{"compound": "(110)-oriented V₃Ru₂ surface", "space_group": "No. 123", "system": "4.2-Å-thick slab", "method": "HSE", "work function [eV]": 4.69}